First-principles data

1. hydroxyl-covered (0001) face of alpha-Al2O3 bearing 15.3 bridged OH groups per square nanometre, Sb atom (in C4H10O2Sb; bonded to 2 O, and to O of the surface) of the adsorbed product of the step O-H* + Sb(OEt)3 → O-Sb(OEt)2* + EtOH, at a coverage of 0.73/nm²: r2SCAN on r2SCAN+rVV10 geometries (remark: the product may have lower forms) Bader charge of Sb (ground state) 1.93 e
2. single tin adatom on bare WC(0001) ending in W: RPBE (remark: the same calculation in r2SCAN+rVV10 missed its lab check on metal adatoms) adsorption energy from the free atom (negative if bound) -3.413 eV
3. amorphous In-Ga-Zn oxide (In:Ga:Zn = 2:3:1), O atom (neighbours Ga at 1.83 Å (which has 4 O), Ga at 1.87 Å (4 O), In at 2.00 Å (5 O)), defect-free, quenched sample 4: LAK ΔSCF on r2SCAN geometries (remark: not checked against measurements; a learned potential made the glass) core-level O 1s binding-energy shift (relative to its element's mean in the defect-free film) 0.49 eV
4. a-InGaZnO (In:Ga:Zn = 2:1:2), O atom (bonded to 3 In and 1 Zn; 2.72 Å from the defect) at two interstitial H from a split H2 (charge 0; as one H on metal and a hydroxyl; the metals nearest to either H are Zn at 1.6 Å, In at 2.7 Å, In at 2.8 Å, Zn at 2.8 Å and In at 3.1 Å): r²SCAN (remark: not checked against measurements; a learned potential made the glass; with the core hole its sign may differ) initial-state O 1s binding-energy shift (relative to its element's mean in the defect-free film) 0.11 eV, initial-state O 1s binding-energy shift (relative to the same atom without the defect) -0.41 eV
5. the gas-phase ion-pair formation e⁻ + Ru(vtms)(CO)3 → Ru(vtms)(CO)2⁻ + CO⁺ + e⁻, vtms: vinyltrimethylsilane: B2GP-PLYP-D3(BJ)//ωB97X-D3(BJ) (remark: not checked against measurements) thermochemical threshold energy at 0 K 13.98 eV
6. the aqueous cleavage of the Si-N bond of Si(OH)F2-NHSiH3 (a cluster model of silicon nitride) by F⁻ with NH4⁺, 3 further explicit waters, etchant at 1 mol/L, its parts already together, associative path: ωB97M-V/SMD//B3LYP-D4 (remark: this method missed its lab check; in ωB97M-V/SMD it lies below a neighboring minimum, so is no barrier from that side) Gibbs energy of the third transition state relative to the separated reactants (H transfer, 25 °C) 10.3 kJ/mol
7. diamond(111), with one H on each top C atom, after replacing 13.7 H per nm² by Cl, surface area of 0.88 nm² per cell: r2SCAN+rVV10 (remark: from a provisional projection; this coverage is unstable against its neighbours, or a lower structure was missed) mean Cl-C ICOHP (added Cl bonded to 1 C) -7.57 eV, mean Cl-C bond order ICOBI (added Cl bonded to 1 C) 0.94
8. amorphous In-Zn oxide (In:Zn = 2:1), Zn atom (bonded to 4 O at 1.92 to 1.98 Å), defect-free, quenched sample 6: r2SCAN with semicore states (remark: such values missed their lab check; a learned potential made the glass) quadrupole coupling C_Q of ⁶⁷Zn -13.8 MHz
9. reaction Co(CO)* → Co* + CO* on Si-terminated CoSi2(111) precovered with 2.7 Co per nm², in-plane cell area 1.12 nm²: RPBE//rev-vdW-DF2 (remark: only an estimate, as no saddle converged) energy of the transition state less that on the clean surface, both relative to the gas 0.03 eV
10. gas-phase ion-pair formation e⁻ + PMe2(NEtMe) → PMe(NEtMe)⁺ + CH3⁻ + e⁻: PBE0-D3(BJ)//ωB97X-D3(BJ) (remark: not checked against measurements) thermochemical threshold energy at 0 K 9.13 eV
11. SiH3N(CH3)2 adsorbed on a silicon-terminated NbSi2(10-12) slab precovered with 6.5 bromine atoms per nm², in-plane cell area 1.53 nm²: r2SCAN+rVV10//rev-vdW-DF2 (remark: a rough estimate, and no saddle; the path's top lies elsewhere) energy to press the molecule through the layer, relative to the gas 0.55 eV
12. amorphous In-Ga-Zn oxide (In:Ga:Zn = 3:1:1), O atom (bonded to 3 In and 1 Zn; 3.09 Å from the defect) at an O vacancy with one H 2.9 Å away (charge -1; as H on metal; the missing O was bonded to 2 In, 1 Ga and 1 Zn; the metals nearest to the vacant site are Ga at 1.4 Å, In at 2.0 Å, In at 2.2 Å, Zn at 2.4 Å and Ga at 3.2 Å): HSE06 on r2SCAN geometries (remark: such values missed their lab check; a learned potential made the glass; the structure isn't a minimum in HSE06; it may ionize in a larger cell; metals trap two of the electrons, and in HSE06 such forms are almost never as stable as charge +1) quadrupole coupling C_Q of ¹⁷O -2.40 MHz
13. interstitial C near the interface of nitrided SiO2 on the polar faces of 4H-SiC, 2.2 Å into the amorphous SiO2 from interface 2, the C face, (000-1), of 4H-SiC against nitrided SiO2, bonded to 1 O + 1 Si at charge +2, bonded to 1 O + 2 Si at charge -2: r²SCAN (remark: one site in one model; a metastable level in HSE06; includes a wider rearrangement of the stack; the same calculation in HSE06 missed its lab check) transition level above valence band of 4H-SiC (+1/0) 0.14 eV
14. a Si dangling bond (backed by two Si and one O) with added H near the interface of Al-doped HfO2/SiO2 on Si(001), 0.6 Å into the Si from interface 1, the upper (001) face of Si against SiO2: r²SCAN (remark: one site in one model; this method missed its lab check) Si-H bond length (charge state 0) 1.484 Å, harmonic Si-H stretch wavenumber (charge state 0) 2211 cm-1, anharmonic Si-H stretch wavenumber (charge state 0) 2145 cm-1, harmonic Si-D stretch wavenumber (charge state 0) 1591 cm-1, anharmonic Si-D stretch wavenumber (charge state 0) 1556 cm-1
15. gaseous SnH3(OMe), name: trihydrido(methoxo)tin: binary-encounter-Bethe (BEB) theory on G0W0 levels//ωB97X-D3(BJ) (remark: not checked against measurements) total electron-impact ionization cross section at 100 eV 9.62 Å², total electron-impact ionization cross section at 200 eV 7.51 Å², total electron-impact ionization cross section at 500 eV 4.35 Å², total electron-impact ionization cross section at 1000 eV 2.62 Å²
16. amorphous InGaZnO4 with 6.9 OH per nm², band of the symmetric N-C stretch of CH2 bonded to C and N (mixed with the N-Si stretch of SiH2 bonded to N and O; rock of CH3 bonded to C; the lower in wavenumber of 2 such; one mode per cell) at the reacting site before the step O-H* + O-SiH2(NEt2)* → (O)2SiH2* + HNEt2 (earlier: SiH2(NEt2)2 binds at O-H and loses NEt2 as HNEt2), 1.2 nm² cell: rev-vdW-DF2 (remark: one small patch, and a learned potential made the glass) mean length of the stretching bonds 1.478 Å